Calculated properties

Cu3O2(BO3) [P21/c] by r2SCAN meta-GGA -> bulk elastic modulus 68 GPa
SnV3S6 [P63/mcm, No. 193] by r2SCAN meta-GGA -> bulk elastic modulus 53 GPa